Task: estimate the r²SCAN result for an O atom (bonded to 2 In and 2 Zn; 2.83 Å from the defect) at an O vacancy (charge 0; the missing O was bonded to 1 In, 1 Ga and 2 Zn; nearest metals Ga at 1.8 Å, In at 2.3 Å, Zn at 2.5 Å, Zn at 2.5 Å and Zn at 3.2 Å) in non-crystalline InGaZnO4 (remark: such values missed their lab check; a learned potential made the glass).
Answer: quadrupole coupling C_Q of ¹⁷O -1.07 MHz and field-gradient asymmetry η 0.43